Simulation summary

Q: What does DFT-r2SCAN give for an O atom (bonded to 3 In and 1 Ga; 2.97 Å from the defect) at an O vacancy (charge 0; the missing O was bonded to 2 In, 1 Ga and 1 Zn; nearest metals Ga at 1.6 Å, In at 1.9 Å, Zn at 2.0 Å, In at 2.3 Å and In at 3.6 Å) in amorphous InGaZnO4 cooled from the melt at 270 K/ps (remark: such values missed their lab check; a learned potential made the glass)?
A: The quadrupole coupling C_Q of ¹⁷O is 2.13 MHz and the field-gradient asymmetry η is 0.75.

Q: What does r2SCAN+rVV10 give for a free-standing (001) film of 6 cation layers cut from polar orthorhombic (Pca21) HfO2 (polar axis c, with 2 × (O added as a peroxide) on each face per 26 Å² cell, faces named by its polarization as cut) (remark: not checked against measurements; the film left that phase as it relaxed, and what it became depends on the search)?
A: The change from the bulk in the spacing between cation layers 1 and 2 (counted from the polarization's positive face) is 4.2 %, the change from the bulk in the spacing between cation layers 2 and 3 (counted from the polarization's positive face) is 4.1 %, the change from the bulk in the spacing between cation layers 3 and 4 (counted from the polarization's positive face) is 3.9 %, the change from the bulk in the spacing between cation layers 4 and 5 (counted from the polarization's positive face) is 4.1 % and the change from the bulk in the spacing between cation layers 5 and 6 (counted from the polarization's positive face) is 4.2 %.

Task: estimate the r2SCAN+rVV10 result for wurtzite AlN with Zn on 8.33% of the cation sites and Hf on 8.33% of the cation sites (stress-free, one quasi-random Al40Zn4Hf4N48 cell, single domain) (remark: not checked against measurements).
Answer: elastic constant C11 363 GPa, elastic constant C12 144 GPa, elastic constant C13 117 GPa, elastic constant C33 323 GPa and elastic constant C44 107 GPa

Task: estimate the DFT-HSE06 result for a N_Si center in β-silicon nitride (P6_3/m) (charge 0, spin 1/2, about C1 symmetry, nucleus: N with 1 N at 1.41 Å and 2 Si at 1.79 to 1.82 Å, 1.41 Å from the atom with the most spin).
Answer: principal ¹⁴N hyperfine value (smallest in size) -2.43 MHz, principal ¹⁴N hyperfine value (middle in size) -2.96 MHz, principal ¹⁴N hyperfine value (largest in size) 21.1 MHz and core-polarization part of the isotropic ¹⁴N hyperfine coupling -6.97 MHz

Q: What does rev-vdW-DF2 give for the band of the Si-Si stretch of SiH2 bonded to Cl and Si (mixed with the motion of the slab's own bonds; one mode per cell) at the reacting site after the step SiH2Cl2(g) → SiH2Cl* + Cl* (at an adatom and the nearest rest atom (bare Si and bare Si)) on clean Si(111)-2×2 with adatoms (lateral cell size 1.5 nm²) (remark: the product may have lower forms)?
A: The mean length of the stretching bonds is 2.355 Å.

Q: What does r2SCAN+rVV10 give for a t-Hf0.5Zr0.5O2 (001) slab in vacuum (P42/nmc, 6 cation layers) (3.6 x 3.6 x 5.2 Å reference cell for hkl, interleaved Hf and Zr planes, top and bottom surfaces each with 1 HF adsorbed per 26 Å² cell) (remark: not checked against measurements; the film left that phase as it relaxed, and what it became depends on the search)?
A: The mean cation Bader charge in cation layer 1 (counted from the surface, mean of both faces) is 2.67 e, the mean cation Bader charge in cation layer 2 (counted from the surface, mean of both faces) is 2.67 e and the mean cation Bader charge in cation layer 3 (counted from the surface, mean of both faces) is 2.67 e.

Task: estimate the DFT-PBEsol result for wurtzite Al0.67Sc0.33N doped with 25% Ga on the cation sites (fully relaxed, single Al20Sc16Ga12N48 SQS, single domain) (remark: the same calculation in r2SCAN+rVV10 missed its lab check).
Answer: piezoelectric constant d33 20.9 pm/V, piezoelectric constant d31 -7.8 pm/V, piezoelectric constant d15 -3.1 pm/V and piezoelectric constant d33,f of a clamped film (along c) 11.16 pm/V

Q: What does r2SCAN ΔSCF on r2SCAN+rVV10 geometries give for a C atom (in C2H5N; bonded to 2 H and N, and to Ru of the surface) of the adsorbed product of the step NMe2* → MeN=CH2* + H* (earlier: NMe2 is adsorbed alone) on pristine Ru(0001) (surface coverage 0.99 nm⁻²) (remark: not checked against measurements; the product may have lower forms)?
A: The core-level C 1s binding-energy shift (relative to C bonded to 3 H and N in gaseous HNMe2, after adding the adsorbate-free surface's work function) is -2.56 eV, the initial-state part of the C 1s shift (relative to C bonded to 3 H and N in gaseous HNMe2, after adding the adsorbate-free surface's work function) is 1.23 eV and the final-state (screening) part of the C 1s shift (relative to C bonded to 3 H and N in gaseous HNMe2, after adding the adsorbate-free surface's work function) is -3.79 eV.

Q: What does r2SCAN with half a core hole give for the mean spectrum of 8 random O atoms in non-crystalline Ga2O3 (pristine structure from quench run 1, 1 eV line broadening, absolute energy scale set by the measured peak of ZnO) (remark: not checked against measurements; a learned potential made the glass)?
A: The peak cross-section of the O K-edge absorption (1st of 2 peaks) is 0.90 Mb and the peak cross-section of the O K-edge absorption (2nd of 2 peaks) is 1.07 Mb.

Task: estimate the DD-PBE0 on r2SCAN+rVV10 geometries result for SrHfO3 in the perovskite structure with 1 vacant Sr site and 1 vacant O site for every 8 formula units (lowest-energy ordering sampled, stress-free Pm structure) (remark: not checked against measurements).
Answer: calculated band gap 4.97 eV

Task: estimate the LAK on r2SCAN geometries result for an In atom (bonded to 6 O; 3.70 Å from the defect) at interstitial H (charge -1; as H on metal; nearest metals In at 1.9 Å, In at 2.1 Å, In at 2.9 Å, In at 3.2 Å and In at 3.7 Å) in amorphous 3:1:1 indium-gallium-zinc oxide (remark: such values missed their lab check, which had only other elements; a learned potential made the glass; usually not the lowest form at this charge; includes a lasting rearrangement of the glass; the sign means little, as η is near 1).
Answer: quadrupole coupling C_Q of ¹¹⁵In -134 MHz

Task: estimate the DFT-r2SCAN result for interstitial molecular O2 in amorphous indium zinc oxide (In:Zn = 2:1) (site: beside a void, form at q = 0: triplet O2, metal bonds: none on either O, EC − EF = 0 eV, reference: O2(g)) (remark: a learned potential made the glass; not checked against measurements, and a related check on crystals missed; without dispersion; one site in one model).
Answer: formation energy (charge 0) 0.17 eV and formation energy (charge -1) -0.29 eV

Task: estimate the optB88-vdW//rev-vdW-DF2 result for SiH4* → SiH3* + H* on Mo(110) precovered with 8.9 Cl/nm² (simulation cell of 1.12 nm² in the surface plane) (remark: not checked against measurements; an adsorbed state may be short-lived; it may split as it lands; the layer rearranges into a higher form than its reference, and a lower one may exist).
Answer: reaction energy (each species adsorbed separately) 0.44 eV

Q: What does transition-state theory on r2SCAN+rVV10 give for the reaction C5H7O2* + H2O → Hacac + OH* at a full inhibitor layer of acetylacetone (enol) (bound by Hacac → C5H7O2* + ½ H2; 2.7 per nm²) on bare Cu(111) surface (lateral cell area 1.48 nm², under 10 Pa of gas) (remark: this method missed its lab check on layers' densities and losses; an upper limit; from a constrained structure, not a true saddle; includes a rearrangement of the surface; with estimated vibrations)?
A: The log10 of the net rate per site in s⁻¹, ignoring competing reactions (150 °C) is -1.1, the log10 of the net rate per site in s⁻¹, ignoring competing reactions (250 °C) is 0.2, the log10 of the net rate per site in s⁻¹, ignoring competing reactions (350 °C) is 1.1 and the log10 of the net rate per site in s⁻¹, ignoring competing reactions (450 °C) is 1.7.

Q: What does DFT-HSE06 give for a Pd_i center in corundum (alumina) (remark: a lower state may be missing; this method missed its lab check on levels)?
A: The emission width at 300 K (hole capture at charge 0) is 0.88 eV.

Task: estimate the DFT (LDA) result for ZrO2:Si (Pca2₁, Si on 6.25% of cation sites) ((001)-oriented film at -3% epitaxial strain, biaxial, one Zr30Si2O64 special quasirandom structure, uniform switching through the Pbcm phase, oxygen ions passing through the cation planes) (remark: not checked against measurements).
Answer: switching barrier 111.8 meV per formula unit, energy of the reversed state relative to the start, with the dopants left in place 0.4 meV per formula unit and spontaneous polarization (half the charge switched along c) 72.5 μC/cm²

Q: What does RPBE give for Ir_4 on clean IrO2(110) (lowest-energy geometry found, no chemical reaction with the support) (remark: the same calculation in r2SCAN+rVV10 missed its lab check; may include a change of the surface itself; the thin slab distorts)?
A: The binding energy per atom against isolated adatoms (positive if bound) is 1.48 eV, the energy to detach one atom as an isolated adatom is 2.47 eV, the energy per atom relative to the bulk metal is 1.60 eV, the binding energy per atom against free atoms (positive if bound) is 4.93 eV and the energy to split into adsorbed clusters of 2 and 2 atoms is 2.01 eV.

Task: estimate the harmonic transition-state theory on RPBE//rev-vdW-DF2 result for the reaction H2* → 2 H* on Al/Sc-terminated Al3Sc(111) precovered with 13.8 N per nm² (simulation cell of 1.16 nm² in the surface plane) (remark: the surface itself rearranges; counts from the reactant's rearranged layer; the layer is metastable).
Answer: log10 of the reaction probability per collision from the gas (300 °C, if the layer doesn't block it) -10.9

Task: estimate the r2SCAN+rVV10//rev-vdW-DF2 result for the elementary step Mo(NH)Br* → Mo(HBr)N* on β-Mo2N(001) with Mo/N termination (remark: the same calculation in rev-vdW-DF2 missed its lab check; a lower path, on which other bonds change too, may exist; only an estimate, as no saddle converged).
Answer: activation barrier from the adsorbed reactant 2.92 eV

Q: What does transition-state theory on rev-vdW-DF2//r2SCAN+rVV10 (no better than guessing on published processes) give for the initial uptake of RuO4 after the inhibitor ethanol (100 Pa; a layer with a one-molecule gap in each cell wherever it stays) on bare TiN(100) vs. amorphous SiO2 (4.1 OH nm⁻²) (precursor supplied at 10 Pa) (remark: this method missed its lab check on sticking probabilities; first steps on ideal surfaces, not a film's selectivity; one patch of a glass that a learned potential made; the limits are for a further step that takes 1 s or no time; the slab has a lower form; this approach missed its lab check on selectivity; uptake on TiN(100) is rough)?
A: The lower limit of log10 of the uptake rate on TiN(100) over that on SiO2 (150 °C) is 12.2, the lower limit of log10 of the uptake rate on TiN(100) over that on SiO2 (250 °C) is 10.7, the lower limit of log10 of the uptake rate on TiN(100) over that on SiO2 (350 °C) is 9.6, the upper limit of log10 of the uptake rate on TiN(100) over that on SiO2 (150 °C) is 24.7, the upper limit of log10 of the uptake rate on TiN(100) over that on SiO2 (250 °C) is 23.1 and the upper limit of log10 of the uptake rate on TiN(100) over that on SiO2 (350 °C) is 21.9.

Task: estimate the PBEsol ΔSCF on r2SCAN+rVV10 geometries result for an O atom (bonded to C, and to Si of the surface; O-C 1.36 Å, O-surface Si 1.71 Å) of intact adsorbed Mo(CO)6 on bare NiSi(010), in the setting Pnma, whose b is the shortest axis (coverage 0.89 per nm²) (remark: not checked against measurements; the thin slab distorts; the surface is metastable, as it has a lower form; at best metastable, as a reacted form is lower; a bond of the surface opens).
Answer: core-level O 1s binding-energy shift (relative to O bonded to C in gaseous hexacarbonylmolybdenum, after adding the adsorbate-free surface's work function) -3.50 eV

Task: estimate the LAK + Landauer transport result for the Σ17 (530)[001] symmetric tilt grain boundary in CsCl-type IrAl (remark: the same calculation in r2SCAN missed its lab check on pure metals' clean boundaries).
Answer: specific resistance 11.8 fΩ m², mean electron reflection probability 77.0 % and Landauer conductance per area 0.06498 ×10¹⁵ S/m²

Task: estimate the HSE06 ΔSCF on r2SCAN+rVV10 geometries result for an In atom (bonded to 3 C, and to 2 N and Al of the surface) of intact adsorbed InMe3 on AlN(10-10) (clean surface) (surface coverage 1.08 nm⁻²) (remark: not checked against measurements; partly dissociated, with a bond stretched by over 18%; at best metastable, as a reacted form is lower).
Answer: core-level In 3d5/2 binding-energy shift (relative to In bonded to 3 C in gaseous InMe3) -0.47 eV

Task: estimate the DFT-r2SCAN result for a Zn atom (bonded to 5 O; to 4 O without the defect; 3.15 Å from the defect) at an O vacancy holding two H (charge 0; as two H on metals; the missing O was bonded to 2 In and 2 Zn; nearest metals Zn at 2.1 Å, Zn at 2.2 Å, In at 2.2 Å, In at 2.5 Å and Zn at 3.5 Å) in amorphous In-Ga-Zn oxide (In:Ga:Zn = 1:1:2) (remark: such values missed their lab check; a learned potential made the glass).
Answer: quadrupole coupling C_Q of ⁶⁷Zn 26.7 MHz and field-gradient asymmetry η 0.36

Q: What does r2SCAN+rVV10 give for one Na atom on free-standing pristine monolayer MoS2 in the 1H phase, under 2% biaxial tension (remark: not checked against measurements)?
A: The barrier to pass through the sheet from where it lands is 6.87 eV.

Task: estimate the DFT-HSE06 result for a V_N center in hexagonal boron nitride (at the experimental lattice constants, 0 charge state, spin-1/2, near-Cs symmetry).
Answer: net spin on all the B atoms 0.87 electrons and net spin on all the N atoms 0.13 electrons

Task: estimate the r2SCAN with HSE06 band edges result for a Mo_i center in B-niobium pentoxide (remark: a lower state may be missing; the guest may have taken a host atom's site; an unsure finite-size correction).
Answer: zero phonon line (hole capture at charge +5) 2.29 eV, relaxation energy (hole capture at charge +5) 1.29 eV and emission width at 300 K (hole capture at charge +5) 0.74 eV

Q: What does RPBE//r2SCAN+rVV10 give for the reaction Cl(g) → Cl(surface) on Cl-covered Ir(111) at a coverage of 3.9 Cl atoms/nm², starting from the clean surface (lateral cell area of 0.76 nm²) (remark: r2SCAN+rVV10 missed its lab check)?
A: The mean reaction energy (from zero up to this coverage) is -2.47 eV.

Q: What does r2SCAN with semicore states give for an O atom (bonded to 2 Ga and 2 Zn at 1.89 to 2.20 Å) in a-GaZnO (Ga:Zn = 2:1) (pristine structure from quench run 2) (remark: such values missed their lab check; a learned potential made the glass)?
A: The quadrupole coupling C_Q of ¹⁷O is 2.91 MHz.

Q: What does HSE06-D3(BJ)//r2SCAN+rVV10 give for the reaction [C6H4N3]* + MoCl5 → Cl* + [C6H4N3]MoCl4 at a full inhibitor layer of benzotriazole (bound by benzotriazole + OH* → C6H4N3* + H2O; 2.1 per nm²), less one molecule per cell, on a-SiO2 with an OH site density of 4.1 sites/nm² (lateral cell area: 1.45 nm²) (remark: not checked against measurements; one patch of a glass that a learned potential made; the reference layer relaxed to a lower form; the slab has a lower form)?
A: The reaction energy (from the separated reactants to the adsorbed products) is -0.62 eV and the reaction energy (from the separated reactants to the separated products) is 0.63 eV.

Task: estimate the RPBE result for Mo-site P in the (112)[1-10] symmetric tilt GB of MoSi2 (C11b) (1.22 solutes per nm² of boundary) (remark: not checked against measurements).
Answer: segregation energy from the same sort of site in bulk MoSi2 (negative if bound) (most stable site) -2.28 eV

Q: What does HSE06+D3(BJ)//r2SCAN+rVV10 give for a 4-atom Cu cluster on bare InP(110) (unreacted with the surface) (remark: the same calculation in r2SCAN+rVV10 missed its lab check; an atom lies within the surface; rests on an intact structure that is metastable against reacting with the surface)?
A: The energy of the heaped or upright form less the flat-lying form is -0.52 eV.